Task: estimate the DFT-PBEsol result for SnGe [C2/m].
Answer: shortest center-to-vertex distance in the Sn coordination polyhedron 2.843 Å and d$_{max}$ from Sn to its first coordination shell 3.317 Å

Q: What does DFT-PBEsol give for SnPI [Cm]?
A: The shortest center-to-vertex distance in the Sn coordination polyhedron is 2.524 Å and the d$_{max}$ from Sn to its first coordination shell is 2.612 Å.

Q: What does DFT-PBEsol give for Au2Ag3In5Sn2 [Cm]?
A: The shortest center-to-vertex distance in the Sn coordination polyhedron is 2.878 Å and the d$_{max}$ from Sn to its first coordination shell is 3.512 Å.

Q: What does rev-vdW-DF2 give for ordered Sn$_{0.25}$Ge$_{0.75}$Se [Pm]?
A: The shortest center-to-vertex distance in the Sn coordination polyhedron is 2.791 Å and the d$_{max}$ from Sn to its first coordination shell is 2.804 Å.